Computed values

Calculations on Ba2FeSbSe5 (space group Pnma) with r2SCAN+rVV10 yield an electron DOS mass mde of 4.4 m_e, a 300 K effective density of conduction-band states NC of 2.3e+20 per cm³, a splitting between the lowest CB and the next like-spin CB of 0.00 eV, a mh of 4.0 m_e, a mh* (DOS) of 4.0 m_e and an effective valence band density of states (300 K) of 2e+20 per cm³.
Calculations on ScInCrCl6 (space group C2) with r2SCAN+U+rVV10 yield an electron DOS mass mde of 5.6 m_e, a 300 K effective density of conduction-band states NC of 3.3e+20 per cm³, a splitting between the lowest CB and the next like-spin CB of 0.44 eV, a separation between the spin-up and spin-down conduction band minima of 0.44 eV, a mh of 9.3 m_e and a mh* (DOS) of 6.3 m_e.
With r²SCAN, we obtain for LiCa7Ge3H3 (space group Pnma) an electron DOS mass mde of 1.5 m_e, a 300 K effective density of conduction-band states NC of 4.5e+19 per cm³, an energy separation between the two lowest conduction bands of 0.00 eV, a mh of 3.6 m_e, a mh* (DOS) of 7.7 m_e and an effective valence band density of states (300 K) of 5.3e+20 per cm³.
Calculations on Cs5AuBr4 (space group I4/mmm) with r2SCAN+rVV10 yield an electron DOS mass mde of 1.4 m_e, a 300 K effective density of conduction-band states NC of 4.2e+19 per cm³, an energy separation between the two lowest conduction bands of 0.85 eV, a mh of 1.0 m_e, a mh* (DOS) of 2.2 m_e and an effective valence band density of states (300 K) of 8.3e+19 per cm³.
With r²SCAN, we obtain for LiCa2HgF8 (space group P-1) an electron DOS mass mde of 8.9 m_e, a 300 K effective density of conduction-band states NC of 6.6e+20 per cm³, a splitting between the lowest CB and the next like-spin CB of 4.16 eV, a separation between the spin-up and spin-down conduction band minima of 3.93 eV, a mh of 7.2 m_e and a mh* (DOS) of 8.8 m_e.
Calculations on Li2HfBr6 (space group P-31m) with r2SCAN+rVV10 yield an electron DOS mass mde of 9.8 m_e, a 300 K effective density of conduction-band states NC of 7.8e+20 per cm³, an energy separation between the two lowest conduction bands of 0.03 eV, a mh of 1.3 m_e, a mh* (DOS) of 2.7 m_e and an effective valence band density of states (300 K) of 1.1e+20 per cm³.
With r²SCAN, we obtain for CsNiH3 (space group P63/mmc) an electron DOS mass mde of 2.5 m_e, a 300 K effective density of conduction-band states NC of 9.7e+19 per cm³, a splitting between the lowest CB and the next like-spin CB of 0.00 eV, a mh of 1.6 m_e, a mh* (DOS) of 3.9 m_e and an effective valence band density of states (300 K) of 2e+20 per cm³.
Calculations on SrCd3Cl8 (space group R-3m) with r2SCAN+rVV10 yield an electron DOS mass mde of 0.41 m_e, a 300 K effective density of conduction-band states NC of 6.5e+18 per cm³, an energy separation between the two lowest conduction bands of 0.90 eV, a mh of 2.6 m_e, a mh* (DOS) of 8.9 m_e and an effective valence band density of states (300 K) of 6.7e+20 per cm³.